Compound & System & Method & Remark & Relative phase energy E − E(rutile) [meV per formula unit] \\
\hline
anatase TiO2 with 1 Lu for Ti and 1 Ta for Ti in 16 formula units & lowest arrangement found, stress-free & HSE06 on r2SCAN+rVV10 geometries & the same calculation in r2SCAN+rVV10 missed its lab check; the rutile cell can't hold a distortion that may lower it; these methods wrongly put other TiO2 phases below rutile & -85.9 \\